First-principles data

| Compound | Space group | Case | Method | Remark | Result |
|---|---|---|---|---|---|
| Ba2Cu3O6Sr | C2/m | (100) in-plane biaxial strain of +1.6% | r2SCAN meta-GGA | - | lowest optical-branch frequency at the BZ center (negative for an imaginary mode) 104.3 cm^-1 |
| CaSbSr | I4/mmm | at 4 GPa | MACE-MPA-0+D3(BJ) (machine-learned potential) | - | lowest optical-branch frequency at the BZ center (negative for an imaginary mode) 63.00 cm^-1 |
| Co2NbRu | P4/mmm | in the VRuCo2 lattice | PET-OMat-S (machine-learned potential) | - | lowest optical-branch frequency at the BZ center (negative for an imaginary mode) 181.3 cm^-1 |
| Cu3Pt | Pm-3m | [110] axis strained uniaxially by +3% | MEAM (force field) | - | lowest optical-branch frequency at the BZ center (negative for an imaginary mode) 99.14 cm^-1 |
| AuIn | P63/mmc | - | HSE06 hybrid DFT | - | lowest optical-branch frequency at the BZ center (negative for an imaginary mode) 56.92 cm^-1 |
| AuIn3Sb4 | I-42m | - | PET-OMAD-S (machine-learned potential) | - | lowest optical-branch frequency at the BZ center (negative for an imaginary mode) 29.65 cm^-1 |
| CaGe3S4 | Pm | (010) in-plane biaxial strain of -1.2% | rVV10 | - | lowest optical-branch frequency at the BZ center (negative for an imaginary mode) 32.41 cm^-1 |
| Au2Ca3 | P-3m1 | - | DFT (PBEsol) | - | lowest optical-branch frequency at the BZ center (negative for an imaginary mode) 58.73 cm^-1; e-ph resistivity at 300 K (I ∥ ab) 37.28 μΩ cm; phonon-induced electrical resistivity in the c direction at 300 K 27.26 μΩ cm; λep 0.427; mean free path of electrons at 300 K 6.565 nm |
| Ga3N4Y | I-42m | - | DFT (PBEsol) | - | lowest optical-branch frequency at the BZ center (negative for an imaginary mode) 171.1 cm^-1; mean clamped-ion dielectric constant 6.671; mean long-wavelength refractive index 2.583; extraordinary minus ordinary refractive index -0.001 |
| Rh5Zn | Cmmm | - | r2SCAN meta-GGA | - | lowest optical-branch frequency at the BZ center (negative for an imaginary mode) 134.2 cm^-1 |
| Mo2O6TiV | R3 | (0001) in-plane biaxial strain of +1.2% | DFT (PBEsol) | doubtful: it relaxed to a cell whose proportions differ from the given one's by over 8% | lowest optical-branch frequency at the BZ center (negative for an imaginary mode) 39.52 cm^-1 |
| As2La3P | Immm | - | PET-OMAD-S (machine-learned potential) | - | lowest optical-branch frequency at the BZ center (negative for an imaginary mode) 65.08 cm^-1 |
| potassium metagallate | P63/mmc | - | SevenNet-l3i5 (machine-learned potential) | - | lowest optical-branch frequency at the BZ center (negative for an imaginary mode) 59.58 cm^-1 |
| Cs3I5Li2 | Imm2 | - | DFT (PBEsol) | - | lowest optical-branch frequency at the BZ center (negative for an imaginary mode) 26.19 cm^-1; mean clamped-ion dielectric constant 3.481; mean long-wavelength refractive index 1.866 |
| Ca2NbO4 | I4/mmm | - | MACE-MPA-0 (machine-learned potential) | - | lowest optical-branch frequency at the BZ center (negative for an imaginary mode) -102.3 cm^-1 |
| Cs2I4Se | I4/mmm | (001) in-plane biaxial strain of +3% | r2SCAN meta-GGA | - | lowest optical-branch frequency at the BZ center (negative for an imaginary mode) 17.52 cm^-1; mean clamped-ion dielectric constant 3.389; mean long-wavelength refractive index 1.841 |